Simulation summary

| formula | space group | system | measured | theory | remark | result |
|---|---|---|---|---|---|---|
| cubic Cu3O4Sr | Pm-3n | neutral F interstitial (F(i)), 32-atom host supercell | - | TM | - | density of states within about 0.4 eV of the Fermi level 0.423 states/eV per atom |
| MgVO3 | Cmcm | As substituting for V, 1 in 6 | - | PBEsol | - | net spin moment of the cell 4 μB; largest spin moment on one atom 0.755 μB |
| tetragonal Hg3MgSe4 | I-42m | - | - | AM05 | - | theoretical gap between filled and empty levels 0.055 eV |
| monoclinic Se4SnZr | C2/m | - | - | r²SCAN+rVV10 | - | theoretical band gap 0.00 eV |
| Cu2As2O7 | C2/c | N substituting for O (site 1 of 4), 1 in 28 | - | r²SCAN | not the ground state | lattice constant a 7.382 Å; lattice constant b 8.183 Å; lattice constant c 9.831 Å; mean distance from the doped site to its 2 nearest neighbours 1.753 Å; change in volume per atom -0.226 % |
| orthorhombic AlIn3P2Sb2 | Amm2 | neutral Al on the In site (Al(In)) (site 2 of 2), 32-atom supercell, referenced to the pure elements | - | PBEsol | - | formation energy -0.33 eV |
| orthorhombic Al4Rh3Ru | Pmmm | neutral Ru vacancy (V(Ru)), 32-atom host supercell | - | r²SCAN | - | density of states within about 0.4 eV of the Fermi level 0.243 states/eV per atom |
| orthorhombic AlNZr3(110) surface | Cmcm | 6.4 Å thick | - | r²SCAN | - | work function 3.39 eV |
| orthorhombic AlCuSeTe | I2_12_12_1 | - | - | LDA | - | theoretical widest gap near the Fermi level 0.758 eV; theoretical gap between filled and empty levels 0.758 eV |
| orthorhombic S4SnTi | P222_1 | neutral Ti vacancy (V(Ti)), 24-atom supercell, referenced to the pure elements | - | PET-MAD-S 1.6+D3(BJ) (machine-learned potential) | - | formation energy 6.14 eV |
| Ni6SnTe2 | I4mm | (100) surface, 5.6 Å film | - | r²SCAN+SOC | - | work function 4.57 eV |
| monoclinic NbS4Ti | P2/m | - | - | RPA@r²SCAN | - | energy of mixing from TiS2 and NbS2 in the P-3m1 structure 3.703 meV/atom |
| WAl5 | P6322 | Na substituting for W, 1 in 8 | - | HSE06 | - | density of states within about 0.4 eV of the Fermi level 0.198 states/eV per atom |
| trigonal CdMgTe4Zn2(11-20) surface | P3m1 | 4.4 Å thick | - | HISS | - | electron affinity 2.81 eV |
| tetragonal CuFeO | P4/nmm | - | - | r²SCAN | not the ground state | theoretical band gap 0.00 eV |
| tetragonal InLaSc(100) surface | P4/nmm | 9.4 Å thick | - | r²SCAN+SOC | doubtful: the cells may differ in a second way, such as a distortion that only some of them made, so their differences needn't come from the stated change | density of states within about 0.2 eV of the Fermi level 1.343 states/eV per atom |
| monoclinic Co8NbTi3 | Cm | Zr substituting for Ti (Zr(Ti)) (next to 12 Co and 4 Ti), substituted fraction x = 1/9 | - | PET-OMAD-S (machine-learned potential) | - | substitution energy -0.01 eV |
| monoclinic Cl3I2In5 | C2/m | - | - | SCAN+rVV10 | doubtful: it includes the strain energy of another functional's geometry | formation energy -0.79 eV/atom |
| rhombohedral InNTi3 | R-3m | B substituting for N (B(N)), substituted fraction x = 1/7 | - | HSE06 | - | substitution energy 1.80 eV |
| trigonal InS3Si | P-31m | Al substituting for Si (Al(Si)), substituted fraction x = 1/6 | - | PET-OMat-S+D3(BJ) (machine-learned potential) | - | substitution energy 0.25 eV |
| orthorhombic Al2IrSc(001) surface | Cmcm | 14.0 Å thick | - | r²SCAN+SOC | - | work function 4.05 eV |
| tetragonal K2NbO6Ti | P4mm | - | - | r²SCAN | doubtful | density of states within about 0.4 eV of the Fermi level 0.339 states/eV per atom |
| monoclinic Mo3Nb4Ru7 | P2/m | W substituting for Mo (W(Mo)) (8-fold site), substituted fraction x = 1/6 | - | r²SCAN | - | substitution energy -0.19 eV |
| hcp erbium | - | - | band gap = 0 eV (a metal, no gap) | HISS | - | theoretical band gap 0.00 eV |
| tetragonal Fe2Hf3In | P4/mmm | - | - | PBEsol | - | lattice constant a 3.042 Å; lattice constant c 11.06 Å |
| orthorhombic Cu2Fe3Ni3 | Cmmm | - | - | PET-OMat-S (machine-learned potential) | - | volume 11.4 Å³/atom |
| Zr10NiSnSb4 | C2 | neutral Zr vacancy (15-fold site), 32-atom cell, from the pure elements | - | PET-OMat-S (machine-learned potential) | - | formation energy 1.75 eV |
| rhombohedral BiTeY2 | R-3m | - | - | r²SCAN | - | formation energy -1.37 eV/atom |
| MgTiNi2Bi2 | I-42d | - | - | HSE06 | - | density 8.976 g/cm³; mean distance to the nearest neighbour 2.596 Å; lattice constant a 6.072 Å; lattice constant c 12.19 Å; mean distance from Ti to its 4 nearest neighbours 2.563 Å |
| orthorhombic Br3CdIn | Pnma | Te substituting for Br (Te(Br)) (2-fold site), substituted fraction x = 1/24 | - | r²SCAN | - | theoretical widest gap near the Fermi level 1.410 eV; theoretical gap between filled and empty levels 0.724 eV |
| monoclinic Ag2CaF8Zn | C2/m | - | - | PET-MAD-S 1.6 (machine-learned potential) | - | lowest optical phonon at the zone centre (negative if imaginary) 40.14 cm⁻¹ |
| triclinic As2Ni8Sn(100) surface | P-1 | 8.2 Å thick | - | HSE06 | doubtful: it includes the strain energy of another functional's geometry | surface energy 1.48 J/m2 |